compound, space group, system, theory, result
AlTe, C2/m, -, HSE06+D3, volume 29.3 Å³ per atom
Ac2NTe, P4/nmm, (103) surface, r2SCAN, work function 2.33 eV